Calculated properties

We ran GGA-PBEsol on Hf4Al2CF [P-3m1] and found that its enthalpy of formation is -0.8 eV/atom.
When La2O3 [R-3c] is calculated with DFT-LDA, the calculated electronic band gap is 3.6 eV. In the lab, La2O3 (P-3m1) shows a band gap of 6.0 eV.